tetragonal Fe1 P2 Ru1 Sc1 in I-4m2, no. 119, iron-57 Mössbauer spectra by DFT-r2SCAN -> isomer shift (IS) at the Fe site relative to α-Fe 0.34 mm/s, Fe quadrupole splitting -0.21 mm/s, electric field gradient Vzz at Fe -1.27 ×10²¹ V/m², EFG asymmetry (Fe) 0.00
cubic Al1 Fe1 Os1 Ta1 in F-43m, no. 216, iron-57 Mössbauer spectra by DFT-r2SCAN -> isomer shift (IS) at the Fe site relative to α-Fe 0.25 mm/s, Fe quadrupole splitting 0.00 mm/s
triclinic C16H20FeLiN in P-1, no. 2, iron-57 Mössbauer spectra by r2SCAN+rVV10 -> isomer shift (IS) at the Fe site relative to α-Fe 0.39 mm/s, Fe quadrupole splitting 1.86 mm/s, electric field gradient Vzz at Fe 11.1 ×10²¹ V/m², EFG asymmetry (Fe) 0.25
tetragonal Ce1 Fe1 N1 Si1 in P4/nmm, no. 129, iron-57 Mössbauer spectra by DFT-r2SCAN -> isomer shift (IS) at the Fe site relative to α-Fe 0.12 mm/s, Fe quadrupole splitting -0.42 mm/s, electric field gradient Vzz at Fe -2.49 ×10²¹ V/m², EFG asymmetry (Fe) 0.00, local spin moment inside the Fe sphere 2.26 μ_B
cubic Fe1 Hf1 Sb1 Tc1 in F-43m, no. 216, iron-57 Mössbauer spectra by DFT-r2SCAN -> isomer shift (IS) at the Fe site relative to α-Fe 0.54 mm/s, Fe quadrupole splitting 0.00 mm/s
löllingite (iron diarsenide), iron-57 Mössbauer spectra by DFT-r2SCAN -> isomer shift (IS) at the Fe site relative to α-Fe 0.26 mm/s, Fe quadrupole splitting 1.89 mm/s, electric field gradient Vzz at Fe 10.2 ×10²¹ V/m², EFG asymmetry (Fe) 0.86
La6FeAu2 in P21/c, 57Fe Mössbauer spectrum by DFT-r2SCAN -> isomer shift (IS) at the Fe site relative to α-Fe -0.71 mm/s, Fe quadrupole splitting 0.50 mm/s, electric field gradient Vzz at Fe 2.93 ×10²¹ V/m², EFG asymmetry (Fe) 0.39
triclinic C24H16FeN10Se2 in P-1, no. 2, iron-57 Mössbauer spectra by r2SCAN+rVV10 -> isomer shift (IS) at the Fe site relative to α-Fe 0.35 mm/s, Fe quadrupole splitting -0.50 mm/s, electric field gradient Vzz at Fe -2.88 ×10²¹ V/m², EFG asymmetry (Fe) 0.48
triclinic Fe1 Ge4 P4 in P1, no. 1, iron-57 Mössbauer spectra by DFT-r2SCAN -> isomer shift (IS) at the Fe site relative to α-Fe 0.26 mm/s, Fe quadrupole splitting 0.28 mm/s, electric field gradient Vzz at Fe 1.67 ×10²¹ V/m², EFG asymmetry (Fe) 0.24
cubic Fe4 P12 Th1 in Im-3, no. 204, iron-57 Mössbauer spectra by DFT-r2SCAN -> isomer shift (IS) at the Fe site relative to α-Fe 0.01 mm/s, Fe quadrupole splitting 0.15 mm/s, electric field gradient Vzz at Fe 0.91 ×10²¹ V/m², EFG asymmetry (Fe) 0.00
omega-FeCu2Al7, iron-57 Mössbauer spectra by DFT-r2SCAN -> isomer shift (IS) at the Fe site relative to α-Fe 0.07 mm/s, Fe quadrupole splitting 0.10 mm/s, electric field gradient Vzz at Fe 0.60 ×10²¹ V/m², EFG asymmetry (Fe) 0.00
cubic Fe1 Mn1 Si1 Ta1 in F-43m, no. 216, iron-57 Mössbauer spectra by DFT-r2SCAN -> isomer shift (IS) at the Fe site relative to α-Fe 0.13 mm/s, Fe quadrupole splitting 0.00 mm/s
triclinic C9H17B9FeO2 in P-1, no. 2, iron-57 Mössbauer spectra by r2SCAN+rVV10 -> isomer shift (IS) at the Fe site relative to α-Fe -0.03 mm/s, Fe quadrupole splitting 1.63 mm/s, electric field gradient Vzz at Fe 9.59 ×10²¹ V/m², EFG asymmetry (Fe) 0.34
C8H5FeNO2S in P21/m, 57Fe Mössbauer spectrum by r2SCAN+rVV10 -> isomer shift (IS) at the Fe site relative to α-Fe 0.00 mm/s, Fe quadrupole splitting 1.55 mm/s, electric field gradient Vzz at Fe 9.12 ×10²¹ V/m², EFG asymmetry (Fe) 0.37
triclinic Fe(C4H4N8)(SCN)2·2H2O in P-1, no. 2, iron-57 Mössbauer spectra by r2SCAN+rVV10 -> isomer shift (IS) at the Fe site relative to α-Fe 0.43 mm/s, Fe quadrupole splitting 0.96 mm/s, electric field gradient Vzz at Fe 5.76 ×10²¹ V/m², EFG asymmetry (Fe) 0.14
cubic Fe1 Ge1 Mn1 V1 in F-43m, no. 216, iron-57 Mössbauer spectra by DFT-r2SCAN -> isomer shift (IS) at the Fe site relative to α-Fe 0.18 mm/s, Fe quadrupole splitting 0.00 mm/s